Q: What does r2SCAN+rVV10 give for monoclinic MoTeS₄ (P2/m, #10) ((100) in-plane biaxial strain of +2%)?
A: The density of states within about 0.2 eV of the Fermi energy is 0.176 states/eV per atom, the spin polarisation in the vicinity of the Fermi level is 99.87 %, the largest local magnetic moment (spin contribution) is 1.766 μ_B, the strain energy E_s is 9.014 meV atom⁻¹ and the mean biaxial stress (tension positive) is 3.115 GPa.

Q: What does LAK give for trigonal zirconium aluminum silicide ZrAl₂Si₂ (P3̄m1, #164)?
A: The density of states within about 0.2 eV of the Fermi energy is 0.226 states/eV per atom.

Q: What does HISS give for cubic intermetallic RuCo₂Ga (Fm3̄m, #225) (with the lattice vectors of FeCo₂Ga)?
A: The density of states within about 0.2 eV of the Fermi energy is 0.316 states/eV per atom, the spin polarisation in the vicinity of the Fermi level is -23.34 % and the largest local magnetic moment (spin contribution) is 2.006 μ_B.

Task: estimate the SCAN result for Hf2GaN (R3m) (at 5 GPa).
Answer: density of states within about 0.2 eV of the Fermi energy 0.313 states/eV per atom and mean carrier speed at the Fermi energy 5.655 10⁵ m/s

Task: estimate the HSE12 result for orthorhombic intermetallic Ti₂CuAl (Pmmm, #47).
Answer: density of states within about 0.2 eV of the Fermi energy 0.548 states/eV per atom and mean carrier speed at the Fermi energy 4.731 10⁵ m/s

Q: What does PBEsol give for orthorhombic Pd₂Co₂Sr₃BaN₂ (Fmmm, #69)?
A: The density of states within about 0.2 eV of the Fermi energy is 0.430 states/eV per atom.

Task: estimate the HSE06 result for Ru2Si3 (I4/mmm).
Answer: density of states within about 0.2 eV of the Fermi energy 0.231 states/eV per atom, spin polarisation in the vicinity of the Fermi level 41.39 % and largest local magnetic moment (spin contribution) 0.738 μ_B

Task: estimate the WC result for tetragonal intermetallic Nb₂Pt (I4/mcm, #140) (under an applied pressure of 3 GPa).
Answer: density of states within about 0.2 eV of the Fermi energy 0.959 states/eV per atom

Task: estimate the LAK result for WPt3In2 (P4/mmm).
Answer: density of states within about 0.2 eV of the Fermi energy 0.530 states/eV per atom

Task: estimate the r2SCAN+rVV10 result for rhombohedral titanium niobium carbide TiNbC₂ (R3m, #160) (with the lattice vectors of TiCrC₂).
Answer: density of states within about 0.2 eV of the Fermi energy 0.363 states/eV per atom and mean carrier speed at the Fermi energy 3.949 10⁵ m/s

Task: estimate the TPSS result for orthorhombic RuSi (ruthenium monosilicide) (Pnma, #62).
Answer: density of states within about 0.2 eV of the Fermi energy 0.675 states/eV per atom

Task: estimate the LDA result for tetragonal intermetallic ZrSn (P4/mmm, #123).
Answer: density of states within about 0.2 eV of the Fermi energy 0.533 states/eV per atom

Task: estimate the HSE06 result for orthorhombic intermetallic TaPd₂ (Immm, #71) ((100) in-plane biaxial strain of -1.5%).
Answer: density of states within about 0.2 eV of the Fermi energy 0.439 states/eV per atom, mean carrier speed at the Fermi energy 5.626 10⁵ m/s, strain energy E_s 4.117 meV atom⁻¹ and mean biaxial stress (tension positive) -2.803 GPa

Task: estimate the HISS result for tetragonal intermetallic TiZn (P4/nmm, #129) (remark: doubtful).
Answer: density of states within about 0.2 eV of the Fermi energy 0.574 states/eV per atom and mean carrier speed at the Fermi energy 3.772 10⁵ m/s

Task: estimate the PBEsol result for tetragonal tin silicide Sn₃Si₇ (I4̄m2, #119) (under biaxial strain of -1.5% in the (001) plane, other dimensions fixed).
Answer: density of states within about 0.2 eV of the Fermi energy 0.167 states/eV per atom, strain energy E_s 5.748 meV atom⁻¹ and mean biaxial stress (tension positive) -2.600 GPa

Q: What does r2SCAN give for ZrVNb2N4 (Pmm2)?
A: The density of states within about 0.2 eV of the Fermi energy is 0.450 states/eV per atom.

Task: estimate the LDA result for orthorhombic Sc₃As₂S (Immm, #71) (remark: doubtful: the average over energy may be far from the value at the Fermi level itself, and can even change the other way).
Answer: density of states within about 0.2 eV of the Fermi energy 0.291 states/eV per atom

Q: What does HISS give for orthorhombic barium cadmium bismuth antimonide Ba₂Cd₆BiSb (Amm2, #38) (with the lattice vectors of Ba₂In₆BiSb)?
A: The density of states within about 0.2 eV of the Fermi energy is 0.215 states/eV per atom.

Q: What does r2SCAN give for tetragonal intermetallic Ag₃Al₅ (P4mm, #99)?
A: The density of states within about 0.2 eV of the Fermi energy is 0.257 states/eV per atom.

Task: estimate the r2SCAN+D3(BJ) result for rhombohedral AlRuBiLaO₆ (R3, #146).
Answer: density of states within about 0.2 eV of the Fermi energy 0.406 states/eV per atom, spin polarisation in the vicinity of the Fermi level -99.90 % and largest local magnetic moment (spin contribution) 0.650 μ_B

Q: What does LDA give for tetragonal intermetallic Sr₄ZnIn (P4/mmm, #123)?
A: The density of states within about 0.2 eV of the Fermi energy is 0.573 states/eV per atom.

Q: What does LDA give for hexagonal intermetallic PdCu (P6̄m2, #187)?
A: The density of states within about 0.2 eV of the Fermi energy is 0.498 states/eV per atom and the mean carrier speed at the Fermi energy is 6.184 10⁵ m/s.

Q: What does LAK give for rock-salt scandium monosulphide (uniaxially strained by -2.25% along [001])?
A: The density of states within about 0.2 eV of the Fermi energy is 0.519 states/eV per atom, the mean carrier speed at the Fermi energy is 7.405 10⁵ m/s, the strain energy E_s is 8.642 meV atom⁻¹ and the uniaxial stress σ (positive in tension) is -6.196 GPa.

Task: estimate the r2SCAN+D3(BJ) result for tetragonal hafnium selenide Hf₃Se₂ (I4/mmm, #139) (with the lattice vectors of Hf₃Te₂).
Answer: density of states within about 0.2 eV of the Fermi energy 0.300 states/eV per atom

Task: estimate the r2SCAN result for ZrAu (P4/nmm).
Answer: density of states within about 0.2 eV of the Fermi energy 0.509 states/eV per atom, mean carrier speed at the Fermi energy 5.151 10⁵ m/s, Hill shear modulus 60.58 GPa, modulus of elasticity (Hill average) 158.4 GPa, C11 188.5 GPa and C12 110.8 GPa

Q: What does vdW-DF-C09 give for orthorhombic intermetallic AgPt₃ (Pmmm, #47)?
A: The density of states within about 0.2 eV of the Fermi energy is 1.293 states/eV per atom and the mean carrier speed at the Fermi energy is 2.958 10⁵ m/s.

Task: estimate the LDA result for TiNbO4 (Cmmm).
Answer: density of states within about 0.2 eV of the Fermi energy 0.582 states/eV per atom

Task: estimate the PBEsol result for monoclinic intermetallic TiCr₅ (C2/m, #12) ((010) in-plane biaxial strain of -0.8%).
Answer: density of states within about 0.2 eV of the Fermi energy 0.639 states/eV per atom, strain energy E_s 1.629 meV atom⁻¹ and mean biaxial stress (tension positive) -2.874 GPa

Q: What does WC give for CaNiSn2Ge (I4mm)?
A: The density of states within about 0.2 eV of the Fermi energy is 0.287 states/eV per atom.

Q: What does PBEsol give for Pd2In3 (P-3m1) (+1% uniaxial strain along [11-20])?
A: The density of states within about 0.2 eV of the Fermi energy is 0.299 states/eV per atom, the strain energy E_s is 0.613 meV atom⁻¹ and the uniaxial stress σ (positive in tension) is 0.924 GPa.

Q: What does MS0 give for La7In (Fm-3m) (+4.5% uniaxial strain along [110], other dimensions held)?
A: The density of states within about 0.2 eV of the Fermi energy is 1.333 states/eV per atom, the strain energy E_s is 10.33 meV atom⁻¹ and the uniaxial stress σ (positive in tension) is 2.179 GPa.

Q: What does r2SCAN give for Ca2InGaN2 (P4mm) (at 9 GPa)?
A: The density of states within about 0.2 eV of the Fermi energy is 0.125 states/eV per atom.